Crystal & System & Functional & Remark & Result \\
\hline
hexagonal gallium nitride & N-site Si, net spin moment: 1 μB for charge +2, 2 μB for charge +1, metastable defect configuration for charge +1 & DD-r²SCAN & it has rearranged away from the named sites; one charge is never the lowest (negative U); the same atoms are lower as another defect; such values missed their lab check & emission FWHM at 0 K for hole capture in charge state +1 0.36 eV \\
reaction Al(N(CH3)2)3* → Al(N(CH3)2)2* + N(CH3)2* on Al-terminated Al3Ti(110) & - & harmonic transition-state theory on r²SCAN+rVV10//rev-vdW-DF2 & the same calculation in rev-vdW-DF2 missed its lab check on barriers; the saddle has no imaginary mode on a rigid slab; the barrier may be too low, as DFT didn't follow the whole path & log10 of the forward rate constant in s⁻¹ at 200 °C 4.8; log10 of the forward rate constant in s⁻¹ at 300 °C 6.3; log10 of the forward rate constant in s⁻¹ at 400 °C 7.3; log10 of the reverse reaction rate per site in s⁻¹ at unit coverages and 300 °C 2.1; log₁₀ of the surface reaction probability per collision from the gas phase at 300 °C 0.0 \\
a-Ta2O5 (4.7 OH/nm²) & reaction MoO2Br2 → MoO2Br* + Br*, in-plane cell area 1.27 nm² & rev-vdW-DF2//r²SCAN+rVV10 & r2SCAN+rVV10 missed its lab check on barriers; a higher saddle may lie on the way; includes a surface proton's move; one patch of a glass that a learned potential made; other bonds change too; the saddle may be that of another motion; the slab has a lower form & surface reaction barrier starting from the adsorbed state 0.12 eV \\
CH3O adsorbed on Si-terminated NbSi2(10-12) & - & RPBE//rev-vdW-DF2 & the same calculation in rev-vdW-DF2 missed its lab check & formation energy relative to CH4(g), H2O(g) and H2(g) 0.45 eV \\